Computed values

Calculations on the reaction RhCl(PF3)2* → RhCl(PF3)* + PF3* on Rh(211) precovered with 7.9 O per nm² (1.78 nm² cell) with rev-vdW-DF2 (remark: the barrier may be far too high, as the path may not begin at the reactant's lowest pose; the layer rearranges into a higher form than its reference, and a lower one may exist) yield a Rh-P separation at the saddle point for the dissociating bond of 2.34 Å, a magnitude of the imaginary frequency at the transition state in the rigid-slab approximation of 15 cm^-1, a q_Bader(ads) at the TS of -0.12 e and a zero-point energy correction to the forward activation energy of 0.00 eV.